ordered HfS1.6Se0.4 (space group C2/m, No. 12) by r2SCAN+rVV10 → hole eff. mass (directional harmonic avg.) 0.775 m₀
Y8Sn5Bi (space group I-4), neutral Bi-on-Y antisite (site 1 of 2), 28-atom cell by HISS → density of states within about 0.4 eV of the Fermi energy 0.337 states/eV per atom